Simulation summary

With SevenNet-0+D3(BJ) (machine-learned potential), we obtain for tantalum oxide (Ta2O5) (Cmmm) (started as P2/m) a ΔE relative to Cmmm of 0.00 meV atom⁻¹.
Calculations on vanadium carbide (V4C3) (C2/m) with LDA (remark: doubtful: it includes the strain energy of another functional's geometry) yield a ΔE relative to Cmmm of 30.70 meV atom⁻¹.
With EAM (force field), we obtain for B2 WMo (Pm-3m) a ΔE relative to Cmmm of 11.30 meV atom⁻¹.
Calculations on VAl (Pmma) with RPA@r²SCAN yield a ΔE relative to Cmmm of 23.76 meV atom⁻¹.